First-principles data

With r2SCAN+D4, we obtain for Bi20Se3 (space group P-3m1) an incompressibility of 30 GPa.
With r2SCAN+U, we obtain for vanadium pentoxide (space group #44) an incompressibility of 57 GPa. Experimentally, V2O5 (Pmmn) has a bulk modulus of 50 GPa.
With DFT (r2SCAN), we obtain for BaLaInSiO6 (space group F-43m) an incompressibility of 176 GPa.
Calculations on NaNbO3 (space group P-1) with DFT-PBEsol yield an incompressibility of 45 GPa. Experiment gives NaNbO3 (Pbcm) a bulk modulus of 157.5 GPa (298 K).
With r2SCAN+U+rVV10, we obtain for copper bismuth oxide (space group #2) an incompressibility of 77 GPa.
With DFT (r2SCAN), we obtain for Mg24HgZn7O32 (space group #111) an incompressibility of 170 GPa.
With DFT (r2SCAN), we obtain for K2F (space group #194) an incompressibility of 12 GPa.
Calculations on dinickel phosphide (space group #225) with DFT (r2SCAN) yield an incompressibility of 201 GPa.
Calculations on CsAlSe2 (space group #15) with DFT (r2SCAN) yield an incompressibility of 15 GPa.
Calculations on HgMnTeO6 (space group #149) with r2SCAN+U yield an incompressibility of 129 GPa.
With DFT (r2SCAN), we obtain for Nb2Ge (space group #140) an incompressibility of 189 GPa.
Calculations on MnAl35ON35 (space group #156) with DFT (r2SCAN) yield an incompressibility of 207 GPa.
With r2SCAN+rVV10, we obtain for Co3SnBi (space group #62) an incompressibility of 125 GPa.
With DFT (r2SCAN), we obtain for V4ZnSi7 (space group #15) an incompressibility of 178 GPa.
Calculations on TiVO4 (space group #109) with r2SCAN+U yield an incompressibility of 256 GPa.
Calculations on Fe9Ni8Te4 (space group P4/m) with DFT (r2SCAN) yield an incompressibility of 92 GPa.